Computed values

We ran r²SCAN+rVV10 on a Se atom (in HSe; bonded to H, and to Si and Co of the surface) of reacted H2Se (split into HSe (on Co and Si) and H (on Co)) on CoSi2(111) (bare, Si-Co-Si termination) (coverage 0.91 × 10¹⁴ cm⁻²) (remark: other products may be lower) and found that its bond length d(Se-H) is 1.48 Å, its interatomic distance of the Se-Si bond (adsorbate to substrate) is 2.36 Å, its interatomic distance of the Se-Co bond (adsorbate to substrate) is 2.45 Å and its height above the topmost non-hydrogen atom of the adsorbate-free surface is 1.8 Å.
We ran r²SCAN+rVV10 on free-standing 2H-WSe2 monolayer with an adsorbed K atom (remark: depends on the cell's size; not checked against measurements) and found that its binding energy of the free neutral atom to the sheet (positive if bound) is 1.34 eV.
When the surface reaction Si3H8_ads → SiH3SiH2_ads + SiH3_ads on tetragonal MoSi2(112), Si termination is calculated with rev-vdW-DF2 (remark: this method missed its lab check), the reaction barrier measured from the adsorbed reactant is 0.53 eV and the transition-state energy referenced to the vapor-phase reactant is -0.02 eV.
When Ru at the Σ7 [-111] symmetric tilt boundary with a (321) boundary plane in bcc Mo (solute at the Mo site with the most free volume, 1 atom per 0.93 nm²) is calculated with r²SCAN (remark: this method missed its lab check), the dopant or impurity segregation energy, bulk Mo substitutional site as zero (negative if trapped) is -0.23 eV.
When an oxygen vacancy defect (v_O) in wurtzite ZnO (P6_3mc) (M_tot = 1 μ_B at q = +1, M_tot = 0 μ_B at q = 0) is calculated with HSE06 + one-dimensional multiphonon theory (remark: one charge is never the lowest (negative U); other routes probably dominate; such values missed their lab check badly, and real capture can be far faster), the hole capture cross section by direct multiphonon emission at room temperature for the defect in charge state 0 is 1.7e-19 cm², the hole capture cross section by direct multiphonon emission at 150 K for the defect in charge state 0 is 1.3e-19 cm², the hole capture cross section by direct multiphonon emission at 450 K for the defect in charge state 0 is 1.8e-19 cm², the hole capture coefficient Cp at room temperature by direct multiphonon capture, initial charge state 0 is 1.5e-12 cm³/s and the local Arrhenius activation energy of the cross-section for capturing a hole at charge 0, near 300 K is 0.01 eV.
We ran HSE06+D3(BJ)//r²SCAN+rVV10 on a 4-atom Mn cluster on monolayer MoS2 (unreacted with the surface) (remark: the same calculation in r2SCAN+rVV10 missed its lab check; rests on an intact structure that is metastable against reacting with the surface; its magnetic state differs between methods) and found that its energy of the heaped or upright form less the flat-lying form is 0.20 eV.
We ran RPBE//r²SCAN+rVV10 on the etch step *AlCl2 + *Cl → AlCl3(g) (the Al is an adatom, and takes Cl from the terrace) on NiAl(110) with 6.5 chlorine atoms per square nanometre on the terrace (0.92 nm² slab cell) (remark: not checked against measurements; another form of the site takes a further ligand with no barrier) and found that its reaction energy including product desorption is 0.00 eV, its reaction energy excluding product desorption is -0.16 eV and its ΔE_rxn with the product adsorbed in its lowest-energy form found is -0.60 eV.
We ran ωB97M-V//ωB97X-D3(BJ) on gaseous TaCl2(OMe) (name: dichloro(methoxo)tantalum) (remark: not checked against measurements) and found that its vertical detachment energy of the anion is 1.14 eV.